crystal & symmetry & system & theory & result & measured \\
\hline
B2 W₀.₅Mo₀.₅ & - & - & PBEsol & cell length a 3.140 Å; theoretical density 15.01 g/cc; mean distance to the closest neighbouring atom 2.719 Å & - \\
In2GaAs2Sb & I-4m2 & - & r2SCAN & cell length a 4.317 Å; c 18.41 Å; theoretical density 5.526 g/cc; mean distance to the closest neighbouring atom 2.610 Å & - \\
zinc-blende ZnS & F-43m & - & PBEsol & cell length a 5.358 Å; theoretical density 4.208 g/cc; mean distance to the closest neighbouring atom 2.320 Å; average bond length from Zn to its 4 closest atoms 2.320 Å & a = 5.415 Å (zincblende, 298 K), density = 4.09 g/cm³ (sphalerite) \\
AlBN₂ & R3m & +0.5% [0001] uniaxial strain & PBEsol & cell length a 2.844 Å; c 14.08 Å; theoretical density 3.322 g/cc; mean distance to the closest neighbouring atom 1.645 Å; distance from aluminum to the closest atom in its first coordination shell 1.806 Å; d_max from Al to its first coordination shell 1.888 Å & - \\
ZnO & F4̄3m & under biaxial strain of +4.5% in the (111) plane & PBEsol & cell length a 4.642 Å; theoretical density 5.428 g/cc; mean distance to the closest neighbouring atom 1.990 Å; distance from oxygen to the closest atom in its first coordination shell 1.990 Å; d_max from O to its first coordination shell 2.019 Å; perpendicular strain ε_⊥ along the (111) normal -3.746 % & unstrained ZnO (P63mc): density = 5.66 g/cm³ (300 K); unstrained ZnO (zinc-blende, F-43m): a = 4.47 Å \\
ordered ZnS₀.₅Te₀.₅ & R3m & - & PBEsol & cell length a 4.044 Å; c 19.85 Å; theoretical density 5.146 g/cc; mean distance to the closest neighbouring atom 2.397 Å; distance from sulfur to the closest atom in its first coordination shell 2.305 Å; d_max from S to its first coordination shell 2.420 Å & - \\
Li₃As & P6₃/mmc & +1% [0001] uniaxial strain & PBEsol & cell length a 4.356 Å; c 7.855 Å; theoretical density 2.463 g/cc; mean distance to the closest neighbouring atom 2.555 Å; distance from lithium to the closest atom in its first coordination shell 2.515 Å; d_max from Li to its first coordination shell 2.846 Å & unstrained Li3As (DO18, P63/mmc): a = 4.4, c = 7.83 Å; unstrained Li3As (hexagonal, P63/mmc): density = 2.42 g/cm³ (calculated density) \\
rhombohedral GeTe & - & - & PBEsol & cell length a 4.160 Å; c 10.47 Å; theoretical density 6.357 g/cc; mean distance to the closest neighbouring atom 2.830 Å; distance from germanium to the closest atom in its first coordination shell 2.830 Å; d_max from Ge to its first coordination shell 3.122 Å & a = 4.17, c = 10.66 Å (rhombohedral), density = 6.19 g/cm³ (rhombohedral) \\